DFT results

* Co4N [Pm-3m], +0.75% biaxial strain in the (001) plane: PBEsol+SOC net spin moment 1.24 μB/atom
* CCrN<sub>2</sub>Nb<sub>2</sub> [P-3m1, trigonal]: PBEsol net spin moment 0.40 μB/atom
* Cr<sub>5</sub>RbS<sub>8</sub> [C2/m, monoclinic], +1% biaxial strain in the (001) plane: r2SCAN net spin moment 1.07 μB/atom
* PuRu<sub>2</sub>Si<sub>2</sub> [Fmmm, orthorhombic], +3.6% biaxial strain in the (001) plane: PBEsol+SOC (remark: not the ground state) net spin moment 0.00 μB/atom
* F<sub>6</sub>NiSr<sub>2</sub> [P-3m1, trigonal]: rSCAN net spin moment 0.22 μB/atom
* CoNi<sub>4</sub>Pt<sub>5</sub> [P4/mmm, tetragonal], +1.8% shear strain between [110] and [001]: PBEsol net spin moment 0.59 μB/atom
* CuFeNi<sub>6</sub> [P4/mmm, tetragonal]: LDA net spin moment 0.72 μB/atom
* Co2RuSi2 [R3m]: HSE06 net spin moment 0.40 μB/atom